Task: estimate the r2SCAN + Landauer transport result for Al at the Σ13 (510)[001] symmetric tilt grain boundary in bcc Mo (substituting for Mo, 3.95 solute atoms per nm²) (remark: this method missed its lab check on pure metals' clean boundaries; the solute changed the boundary's structure; may not be converged).
Answer: change in specific resistance relative to the clean grain boundary 0.393 fΩ m², AR 0.982 fΩ m², mean electron reflection probability 54.8 % and Landauer conductance per unit cross-sectional area 0.5583 ×10¹⁵ S/m²

Task: estimate the r2SCAN + Landauer transport result for Co at the (10-12)[1-210] symmetric tilt grain boundary in hcp Ru (substituting for Ru, 2.92 solute atoms per nm²) (remark: this method missed its lab check on pure metals' clean boundaries; what a magnetic solute adds depends strongly on the functional; the functionals differ on the solute's moment; may not be converged).
Answer: change in specific resistance relative to the clean grain boundary -0.035 fΩ m², AR 0.509 fΩ m², mean electron reflection probability 47.0 % and Landauer conductance per unit cross-sectional area 0.9223 ×10¹⁵ S/m²

Task: estimate the PBEsol + spin-orbit coupling + Landauer transport result for N at the Σ = 9 (221)[11̄0] symmetric tilt grain boundary in fcc Ir (interstitial segregant, 1.13 atoms/nm² of boundary) (remark: the same calculation in r2SCAN missed its lab check on pure metals' clean boundaries; may not be converged).
Answer: change in specific resistance relative to the clean grain boundary 0.025 fΩ m², AR 0.697 fΩ m², mean electron reflection probability 56.6 % and Landauer conductance per unit cross-sectional area 0.8126 ×10¹⁵ S/m²

Task: estimate the r2SCAN + Landauer transport result for a symmetric Σ9 (221)[11̄0] tilt boundary with Cu-for-Ru substitution in RuAl (CsCl prototype) (boundary loaded with 3.75 solute atoms per nm²) (remark: this method missed its lab check on pure metals' clean boundaries; may not be converged).
Answer: change in specific resistance relative to the clean grain boundary 0.56 fΩ m², AR 1.41 fΩ m², mean electron reflection probability 66.0 % and Landauer conductance per unit cross-sectional area 0.4684 ×10¹⁵ S/m²

Q: What does r2SCAN + Landauer transport give for silicon at the symmetric [11̄0] tilt boundary Σ3 (112) of fcc copper (occupying Cu lattice sites, 1.6 solutes per nm²) (remark: this method missed its lab check on pure metals' clean boundaries; may not be converged)?
A: The change in specific resistance relative to the clean grain boundary is 0.086 fΩ m², the AR is 0.191 fΩ m², the mean electron reflection probability is 17.7 % and the Landauer conductance per unit cross-sectional area is 0.9273 ×10¹⁵ S/m².

Task: estimate the LAK + Landauer transport result for C at the asymmetric 52.2° grain boundary (3 4̄ 0)/(2 1̄1 10) (Σ75) in fcc Rh (lowest-energy solute arrangement identified, 5.54 per nm²) (remark: the same calculation in r2SCAN missed its lab check on pure metals' clean boundaries; the solute changed the boundary's structure; a lower structure may exist).
Answer: change in specific resistance relative to the clean grain boundary 0.103 fΩ m², AR 0.506 fΩ m², average probability that an electron coming from the (3 4̄ 0) grain is reflected 54.4 %, average probability that an electron coming from the (2 1̄1 10) grain is reflected 54.0 % and Landauer conductance per unit cross-sectional area 1.072 ×10¹⁵ S/m²

Task: estimate the LAK + Landauer transport result for (101)-twinned MnP-type NiSi with Ni replaced by Si at the twin boundary (boundary loaded with 1.98 solute atoms per nm²) (remark: the same calculation in r2SCAN missed its lab check on pure metals' clean boundaries; a lower structure may exist; may not be converged).
Answer: change in specific resistance relative to the clean grain boundary -0.34 fΩ m², AR 1.42 fΩ m², mean electron reflection probability 46.7 % and Landauer conductance per unit cross-sectional area 0.3297 ×10¹⁵ S/m²

Task: estimate the LAK + Landauer transport result for the P-substituted Σ5 (210)[001] STGB (Ni site) of CsCl-type NiAl (boundary loaded with 1.36 solute atoms per nm²) (remark: the same calculation in r2SCAN missed its lab check on pure metals' clean boundaries; may not be converged).
Answer: change in specific resistance relative to the clean grain boundary 0.218 fΩ m², AR 1.07 fΩ m², mean electron reflection probability 52.0 % and Landauer conductance per unit cross-sectional area 0.4867 ×10¹⁵ S/m²